When Sr$_2$S$_3$ (P-1) is calculated with HISS, the conduction-band effective mass is 0.43 m₀.
We ran WC on In$_2$Al$_3$PAs$_4$ (Imm2) ((001) in-plane biaxial strain of +3%, no out-of-plane cell relaxation) and found that its strain energy E$_s$ is 19.74 meV per atom and its average of the two in-plane principal stresses (tension taken as positive) is 3.986 GPa.
We ran MVS on TiWMn$_4$ (P-3m1) and found that its near-Fermi-level density of states (DOS, window half-width ≈ 0.4 eV) is 1.267 states/eV per atom.
We ran OFR2 on NbV$_5$ (P-3m1) and found that its average volume per atom is 13.9 Å3/atom.
We ran TPSS on Hf2CAs (P63/mmc) (on the lattice of Hf2CSb) and found that its calculated band gap is 0.00 eV.
When ZnPb2SnTe4 (P2/m) is calculated with r2SCAN, the ρ is 7.378 g cm⁻³, the ⟨d$_{NN}$⟩ is 3.067 Å, the unit cell dimension a is 7.661 Å, the lattice parameter b is 4.440 Å, the unit-cell parameter c is 7.770 Å and the β angle of the conventional unit cell is 109.2 degrees.
When Rh$_5$Pd (P-3m1) is calculated with LAK, the near-Fermi-level density of states (DOS, window half-width ≈ 0.2 eV) is 1.391 states/eV per atom.
We ran MACE-MPA-0 (machine-learned potential) on Ti5Rh3 (P4/mmm) and found that its enthalpy of formation is -0.67 eV per atom.
When ZrMnGe (I4/mmm) is calculated with PBEsol, the enthalpy of formation is -0.62 eV per atom.
When PdCo$_2$NiGe$_4$ (Pm) is calculated with LDA, the near-Fermi-level density of states (DOS, window half-width ≈ 0.2 eV) is 0.384 states/eV per atom.
When Sc4S2SeTe3 (Imm2) is calculated with MACE-MPA-0 (machine-learned potential) (remark: without LO-TO splitting), the highest-frequency Γ mode without LO–TO splitting is 281 cm⁻¹.
We ran r2SCAN on Pb$_3$HgTe$_4$ (P1) (remark: doubtful) and found that its directionally averaged hole effective mass (harmonic mean) is 0.190 m₀.
We ran SCAN on Pt$_2$Al$_3$ (P-3m1) and found that its near-Fermi-level density of states (DOS, window half-width ≈ 0.2 eV) is 0.167 states/eV per atom.
When B$_7$N$_2$P$_2$As$_3$ (Cm) is calculated with HSE06, the ρ is 4.370 g cm⁻³, the ⟨d$_{NN}$⟩ is 1.810 Å, the unit cell dimension a is 10.23 Å, the lattice parameter b is 3.122 Å, the unit-cell parameter c is 9.333 Å and the β angle of the conventional unit cell is 95.42 degrees.
When MgSn$_5$O$_6$ (P4mm) (under biaxial strain of +2% in the (001) plane) is calculated with HSE06@PBE, the calculated smallest direct gap is 2.087 eV.
When Sr$_2$Ni$_2$As$_2$N (C2/m) (+1% strain applied along the [001] axis) is calculated with HSE06, the near-Fermi-level density of states (DOS, window half-width ≈ 0.2 eV) is 0.421 states/eV per atom.
When USn (R-3m) is calculated with MACE-MPA-0 (machine-learned potential), the bulk modulus B is 91 GPa.
When Pd2Al (I4/mcm) is calculated with PBEsol, the calculated band gap is 0.00 eV.
When LuSnO (P4/nmm) is calculated with HSE06, the near-Fermi-level density of states (DOS, window half-width ≈ 0.2 eV) is 0.152 states/eV per atom.
When Ba$_3$MoO$_6$ (C2/m) ([100], [010] shear strain component = +4.5%) is calculated with r2SCAN+rVV10, the calculated band gap is 2.40 eV.
We ran r2SCAN on SrTiN$_2$O$_8$ (C2/c) and found that its average volume per atom is 11.5 Å3/atom.
When WGaBr$_6$ (F-43m) is calculated with PET-MAD-S 1.6 (machine-learned potential), the lowest zone-center optical phonon frequency (negative if imaginary) is -71.47 cm⁻¹.
When Ba$_2$Mg$_4$GaSn$_3$ (P-4m2) (+1% strain applied along the [001] axis) is calculated with PBEsol, the near-Fermi-level density of states (DOS, window half-width ≈ 0.2 eV) is 0.367 states/eV per atom, the strain energy E$_s$ is 0.304 meV per atom and the uniaxial stress (tension positive) is 0.522 GPa.
When RbPbRhF$_6$ (F-43m) (under 2 GPa) is calculated with HSE06, the calculated band gap is 4.19 eV.
We ran HSE06 on Ta$_2$NbWSe$_8$ (Pmm2) (under biaxial strain of +4.5% in the (010) plane) and found that its calculated band gap is 0.00 eV.
We ran PBEsol+SOC on CaAuZn2Ge (I4mm) and found that its calculated band gap is 0.00 eV.
We ran MGGAC on Xe (Im-3m) ([001], [110] shear strain component = +3.6%) (remark: doubtful) and found that its directionally averaged hole effective mass (harmonic mean) is 2.285 m₀.
When Sc$_5$GeS$_4$ (I4/m) is calculated with LDA, the near-Fermi-level density of states (DOS, window half-width ≈ 0.2 eV) is 0.449 states/eV per atom.
When CrMo$_2$O$_8$ (P-3m1) is calculated with r2SCAN+rVV10, the enthalpy of formation is -2.04 eV per atom.
We ran rev-vdW-DF2 on Te$_2$Se (P-3m1) and found that its enthalpy of formation is 0.02 eV per atom.
We ran rev-vdW-DF2 on InGa3Al4Se8 (P3m1) and found that its conduction-band effective mass is 0.60 m₀.
When Ti2NbSiGe5 (C2) (at 2 GPa) is calculated with PBEsol, the average volume per atom is 15.1 Å3/atom.